trigonal SrMnSO$_6$ [P312] by r2SCAN → average volume per atom 11.7 A^3/atom
orthorhombic MnFe$_8$Ni$_3$ [Pmmm], on the lattice of MnFe8Pd3 by HSE06 → DOS near E$_F$ (about ±0.4 eV) 0.263 states/eV per atom, spin polarisation of the electronic states near the Fermi level -6.09 %, largest single-site spin moment (m$_{max}$) 4.178 Bohr magnetons
VMn2 [Fd-3m] by r2SCAN → Hill-averaged Poisson ratio 0.349, longitudinal sound speed in the polycrystalline material 7.050 km/s, shear sound speed (polycrystalline) 3.393 km/s, Debye temperature from elastic constants 501.1 K
cubic Zn$_3$CdIr$_4$Rh$_4$Al$_4$ [P$\bar{4}$3m] by r2SCAN → average volume per atom 13.8 A^3/atom
trigonal MgLaNi$_2$Sn$_2$ [P$\bar{3}$m1] by PBEsol → DOS near E$_F$ (about ±0.2 eV) 0.647 states/eV per atom
Co4Pd3Ni [Immm] by r2SCAN → computed band gap E$_g$ 0.00 eV
tetragonal Li$_3$MgV$_2$Pd$_{18}$ [I4mm] by r2SCAN → computed band gap E$_g$ 0.00 eV
Mg2HgSSe2 [Cmc21] by HSE06 → computed direct band gap 2.530 eV, hole effective mass (harmonic mean over directions) 0.500 mₑ
Na2CdGeSe3Te [Cm] by MACE-MPA-0 (machine-learned potential) → lowest zone-center optical phonon frequency (negative if imaginary) 41.69 cm-1
monoclinic Ta$_2$Co$_2$SiGe [Pm] by HSE06 → average volume per atom 14.1 A^3/atom
rhombohedral Sr$_2$FePtO$_6$ [R$\bar{3}$] by SevenNet-0 (machine-learned potential) → average volume per atom 12.6 A^3/atom
monoclinic MoO$_2$ [C2/m] by r2SCAN → smallest separation between any molybdenum atom and another atom 1.972 Å
MgCd3Se2Te2 [Cmm2] by PET-MAD-S 1.6 (machine-learned potential) → Voigt–Reuss–Hill shear modulus 13.89 GPa, Hill Young's modulus E$_H$ 37.50 GPa, Hill-averaged Poisson ratio 0.350, longitudinal sound speed in the polycrystalline material 3.428 km/s, shear sound speed (polycrystalline) 1.647 km/s, Debye temperature from elastic constants 174.7 K
tetragonal CaAl$_2$ZrO$_6$ [P4/mmm] by mBJ → hole effective mass (harmonic mean over directions) 0.926 mₑ
trigonal In$_2$ScN$_3$ [P3m1] by PET-OMat-S (machine-learned potential) (remark: without LO-TO splitting) → highest-frequency Γ mode without LO–TO splitting 617 cm-1
rhombohedral Pd$_3$InSnBi [R3] by PET-OMAD-S (machine-learned potential) → average volume per atom 20.0 A^3/atom